Task: estimate the r²SCAN+rVV10 result for AlMe2(OiPr) adsorbed on bare TiN(111), ending in Ti (adsorbed without dissociation, 1.08/nm²) (remark: the program warned about an electronic state; the slab's magnetism is unchecked; the slab's magnetism is probably much exaggerated; at best metastable, as a reacted form is lower in r2SCAN+rVV10).
Answer: shortest bond from adsorbate Al to surface Ti 2.65 Å, shortest bond from adsorbate C to surface Ti 2.38 Å, shortest bond from adsorbate H to surface Ti 2.03 Å, largest change in Al-C bond length on adsorption 0.178 Å and largest change in C-H bond length on adsorption 0.128 Å